DFT results

| Formula | Space group | System | Theory | Remark | Result |
|---|---|---|---|---|---|
| ZrSi3O8 | Cmmm | - | PET-OMat-S (machine-learned potential) | without LO-TO splitting | highest zone-center phonon frequency 879 cm-1 |
| cubic ordered Ta$_{0.5}$Nb$_{0.5}$ | Pm$\bar{3}$m | lattice fixed to that of TaW | AM05 | - | density of states within about 0.2 eV of the Fermi level 1.304 states/eV per atom; mean Fermi velocity 6.103 10⁵ m/s |
| tetragonal ReSO$_6$ | I4/mmm | P = 7.5 GPa | PBEsol | - | lattice constant a 4.913 Å; lattice constant c 14.03 Å; density 6.163 g/cm³; mean distance to the nearest neighbour 1.650 Å; mean distance from the Re site to its 6 nearest neighbours 1.867 Å |
| Cd2PbSe3 | I-4m2 | - | PBEsol | without LO-TO splitting | highest zone-center phonon frequency 178 cm-1 |